Computed values

Task: estimate the optB88-vdW//r²SCAN+rVV10 result for the reaction WF6 → WF5* + F* at a full inhibitor layer of aniline (bound by aniline → C6H6N* + ½ H2; 4.5 per nm²) on TiN (100), bare (1.78 nm² supercell) (remark: not checked against measurements; from a constrained structure, not a true saddle; the top may be a constrained point on the way into the layer).
Answer: transition-state energy (relative to the separated reactants) 0.72 eV and shift of the transition-state energy by the inhibitor (inhibited less uninhibited surface, each at its best site) 3.37 eV